Calculated properties

Rh(cyclo-CCHCHCHCH)* → Rh* + cyclo-CCHCHCHCH* on Rh(111)
functional: rev-vdW-DF2
dTS(Rh-C), breaking bond: 3.44 Å
ν_imag of the transition state (magnitude, slab frozen): 21 1/cm
q_ads(TS), net Bader charge: -0.32 e
zero-point energy correction to the forward activation energy: -0.03 eV